Calculated properties

| Compound | System | Method | Remark | Result |
|---|---|---|---|---|
| gaseous Ge2H4⁺ | doublet, cation of: digermene | ωB97X-D3(BJ) | - | Ge-H bond length 1.515 Å; Ge-Ge distance 2.298 Å |
| Ge dangling bond (backed by three Si) with added H near the interface of SiO2 on relaxed Si0.75Ge0.25(001) | located in Si0.75Ge0.25, interface 2 at a distance of 0.6 Å | r2SCAN meta-GGA | one site in one model; this method missed its lab check | Ge-H bond length (charge state 0) 1.523 Å; harmonic Ge-H stretch wavenumber (charge state 0) 2146 cm-1; anharmonic Ge-H stretch wavenumber (charge state 0) 2085 cm-1; harmonic Ge-D stretch wavenumber (charge state 0) 1529 cm-1; anharmonic Ge-D stretch wavenumber (charge state 0) 1497 cm-1 |